Simulation summary

BaSr2Lu4O9 [No. 155] | HSE | energy of mixing from Ba3Lu4O9 and Sr3Lu4O9 in the R32 structure -5.388 meV/atom